- silicon (Si), B_{i}, charge -1, C1 but nearly Cs symmetry, local vibrational mode: the 3rd highest of 3: r2SCAN (remark: less sure, as it changed much in a smaller cell) isotopic shift Δν in the harmonic approximation (¹⁰B relative to ¹¹B at the B atom of the defect) 5.6 cm⁻¹, harmonic isotope shift for ²⁸Si → ³⁰Si at a nearby Si atom -4.5 cm⁻¹
- IGZO (InGaZnO4) in P2/m, (Li_{Zn}–H_{i}) defect complex, Ga and Zn ordered in rows, charge 0, C1 symmetry, local vibrational mode: the highest of 3, mainly a stretch of O-H: r2SCAN (remark: rough, as the stretch pulls hard on its neighbours) H→D isotope shift of the defect's harmonic vibrational frequency -820.1 cm⁻¹, ratio of harmonic wavenumbers before and after replacing the H atom in the defect with deuterium 1.370, ¹⁶O → ¹⁸O isotope shift of the harmonic frequency for an O atom 1.00 Å from the defect H atom -10.8 cm⁻¹
- gallium nitride (GaN), (Si_{Ga}–N_{i}) defect complex, charge 0, Cs symmetry, local vibrational mode: the 10th highest of 11, in a phonon gap: r2SCAN (remark: its lab check passed, but had no case like this) harmonic wavenumber shift Δν for ¹⁵N-for-¹⁴N substitution at the defect's nitrogen atom -1.1 cm⁻¹, isotopic shift Δν in the harmonic approximation (³⁰Si relative to ²⁸Si at the Si atom of the defect) -6.0 cm⁻¹
- 2H-tungsten diselenide in P63/mmc, (N_{Se}–Ta_{W}) defect complex, 2H polytype, at the measured lattice, charge -1, Cs symmetry, local vibrational mode: the highest of 4: r2SCAN harmonic wavenumber shift Δν for ¹⁵N-for-¹⁴N substitution at the defect's nitrogen atom -19.6 cm⁻¹
- β-silicon nitride, N_{Si}, charge -1, C1 symmetry, local vibrational mode: the 2nd highest of 2 found about its light atoms, mostly of atoms other than the defect's N, in a phonon gap: r2SCAN (remark: its lab check passed, but had no case like this; the defect has a further local mode, which wasn't calculated) harmonic wavenumber shift Δν for ¹⁵N-for-¹⁴N substitution at the defect's nitrogen atom -1.6 cm⁻¹, Δω_harm (¹⁴N → ¹⁵N, one N at 1.37 Å from the defect N) -12.2 cm⁻¹
- ordered Hf0.5Zr0.5O2 in Pc, (Si_{Hf}–O_{i}) defect complex, polar orthorhombic phase, Hf and Zr in alternate (001) planes, charge 0, C1 symmetry, local vibrational mode: the only one, mainly a stretch of O-O: r2SCAN (remark: its lab check passed, but had no case like this; the structure may be metastable in r2SCAN) Δω_harm (¹⁶O → ¹⁸O at the defect O) -29.9 cm⁻¹, harmonic mode shift Δν upon ¹⁸O labeling of one ¹⁶O site 1.43 Å away from the defect O -25.5 cm⁻¹
- 2H-MoS2 in P63/mmc, N on S's site next to Ta on Mo's site, 2H polytype, at the measured lattice, charge 0, Cs symmetry, local vibrational mode: the 2nd highest of 4: r2SCAN harmonic wavenumber shift Δν for ¹⁵N-for-¹⁴N substitution at the defect's nitrogen atom -18.1 cm⁻¹
- 2H-tungsten disulfide in P63/mmc, C_{S}, 2H polytype, at the measured lattice, charge 0, C3v symmetry, local vibrational mode: the highest of 2, 2-fold degenerate: r2SCAN Δω_harm (¹²C→¹³C at defect C) -24.9 cm⁻¹
- disilicon dinitride oxide (Si2N2O) in Cmc21, B_{Si}, charge -1, C1 symmetry, local vibrational mode: the 3rd highest of 3, in a phonon gap: r2SCAN (remark: its lab check passed, but had no case like this; may lie within the host's longitudinal optical band) isotopic shift Δν in the harmonic approximation (¹⁰B relative to ¹¹B at the B atom of the defect) 17.0 cm⁻¹
- 4H-silicon carbide in P63mc, (C_{i}–N_{i}) defect complex, 4H polytype, charge +1, Cs symmetry, local vibrational mode: the 3rd highest of 5: r2SCAN Δω_harm (¹²C→¹³C at defect C) -4.0 cm⁻¹, harmonic wavenumber shift Δν for ¹⁵N-for-¹⁴N substitution at the defect's nitrogen atom -10.0 cm⁻¹, harmonic isotopic shift Δν relative to ¹²C on ¹³C labeling of a single site 1.34 Å from the C of the defect -30.3 cm⁻¹
- alpha-quartz silica in P3221, (B_{Si}–Ga_{Si}) defect complex, charge -1, C1 symmetry, local vibrational mode: the only one, in a phonon gap: r2SCAN (remark: its lab check passed, but had no case like this; may lie within the host's longitudinal optical band) isotopic shift Δν in the harmonic approximation (¹⁰B relative to ¹¹B at the B atom of the defect) 18.9 cm⁻¹, harmonic isotope shift for ²⁸Si → ³⁰Si at a nearby Si atom -6.5 cm⁻¹
- monoclinic hafnia, (N_{O}–Sc_{Hf}) defect complex, charge +1, at a 3-fold site of O, C1 symmetry, local vibrational mode: the only one, mainly a stretch of O-N: r2SCAN (remark: its lab check passed, but had no case like this) harmonic wavenumber shift Δν for ¹⁵N-for-¹⁴N substitution at the defect's nitrogen atom -17.9 cm⁻¹, ¹⁶O → ¹⁸O isotope shift of the harmonic frequency for an O atom 1.40 Å from the defect N atom -23.3 cm⁻¹
- zinc oxide (ZnO), (Cu_{Zn}–H_{i}) defect complex, charge 0, Cs symmetry, local vibrational mode: the 4th highest of 4, mostly of atoms other than the defect's H, in a phonon gap: r2SCAN (remark: its lab check passed, but had no case like this) H→D isotope shift of the defect's harmonic vibrational frequency -11.1 cm⁻¹, ratio of harmonic wavenumbers before and after replacing the H atom in the defect with deuterium 1.034, ¹⁶O → ¹⁸O isotope shift of the harmonic frequency for an O atom 0.99 Å from the defect H atom -12.7 cm⁻¹
- beta-gallium(III) oxide, (Si_{Ga}–H_{i}) defect complex, charge 0, at a 4-fold site of Ga, C1 symmetry, local vibrational mode: the 4th highest of 5, mainly a stretch of O-Si: r2SCAN (remark: its lab check passed, but had no case like this; may lie within the host's longitudinal optical band) isotopic shift Δν in the harmonic approximation (³⁰Si relative to ²⁸Si at the Si atom of the defect) -6.6 cm⁻¹, ¹⁶O → ¹⁸O isotope shift of the harmonic frequency for an O atom 1.70 Å from the defect Si atom -16.8 cm⁻¹
- diamond-cubic Ge in Fd-3m, N on Ge's site next to Si on Ge's site, at the measured lattice, charge 0, Cs symmetry, local vibrational mode: the 2nd highest of 5: r2SCAN harmonic wavenumber shift Δν for ¹⁵N-for-¹⁴N substitution at the defect's nitrogen atom -14.1 cm⁻¹, isotopic shift Δν in the harmonic approximation (³⁰Si relative to ²⁸Si at the Si atom of the defect) -1.4 cm⁻¹
- aluminum nitride (AlN), C_{Al}, charge +1, C3v symmetry, local vibrational mode: the only one, mostly of atoms other than the defect's C, in a phonon gap: r2SCAN (remark: its lab check passed, but had no case like this) Δω_harm (¹²C→¹³C at defect C) -2.3 cm⁻¹, isotopic shift in harmonic frequency on replacing ¹⁴N with ¹⁵N at a site 1.57 Å from the defect's C -4.1 cm⁻¹
- zinc-blende Si0.5Ge0.5 in F-43m, F_{i}, an ordered alloy, charge -1, C3v symmetry, local vibrational mode: the 2nd highest of 3, in a phonon gap: r2SCAN (remark: its lab check passed, but had no case like this; the cell may be too small; may depend on the cell's size and k-points) change in harmonic wavenumber when one silicon-28 atom 1.85 Å from the defect's fluorine is replaced by silicon-30 -3.0 cm⁻¹
- alpha-aluminum oxide, (Zn_{Al}–H_{i}) defect complex, charge 0, C1 symmetry, local vibrational mode: the highest of 3, mainly a stretch of O-H: r2SCAN (remark: rough, as the stretch pulls hard on its neighbours) H→D isotope shift of the defect's harmonic vibrational frequency -864.6 cm⁻¹, ratio of harmonic wavenumbers before and after replacing the H atom in the defect with deuterium 1.371, ¹⁶O → ¹⁸O isotope shift of the harmonic frequency for an O atom 0.99 Å from the defect H atom -10.8 cm⁻¹
- c-indium(III) oxide, (N_{O}–V_{In}) defect complex, charge +4, C1 symmetry, local vibrational mode: the highest of 6 found about its light atoms: r2SCAN (remark: its lab check passed, but had no case like this; further local modes may be missing) harmonic wavenumber shift Δν for ¹⁵N-for-¹⁴N substitution at the defect's nitrogen atom -35.6 cm⁻¹
- zinc selenide (ZnSe), (V_{Se}–H_{i}) defect complex, charge +1, C2v symmetry, local vibrational mode: the highest of 3, an asymmetric Zn-H-Zn stretch: r2SCAN (remark: rough, as the stretch pulls hard on its neighbours) H→D isotope shift of the defect's harmonic vibrational frequency -335.0 cm⁻¹, ratio of harmonic wavenumbers before and after replacing the H atom in the defect with deuterium 1.411